Calculated properties

Task: estimate the DD-RSH-CAM result for RbLiHgTe (rubidium lithium mercury telluride) (space group F-43m).
Answer: calculated E_gap 1.99 eV

Task: estimate the r2SCAN+D3(BJ)-ATM result for KCd2InTe4 (potassium cadmium indium telluride) (space group I-42m).
Answer: calculated E_gap 1.00 eV

Q: What does HSE06 give for AlN (aluminum nitride) (space group R3m) (ε_[0001] = -0.8%, uniaxial)?
A: The calculated E_gap is 5.12 eV.
Measurements on unstrained AlN (P63mc) find a band gap of 6.02 eV (298 K, direct).

Q: What does PBEsol give for Sn2GeSi5 (space group P3m1) ((0001) biaxial strain, ε = -0.8%)?
A: The calculated E_gap is 0.00 eV.